First-principles data

vacancy-ordered double perovskite rubidium hexabromotellurate (#225) was studied in r2SCAN, where its volume equals 35.6 Å³ per atom.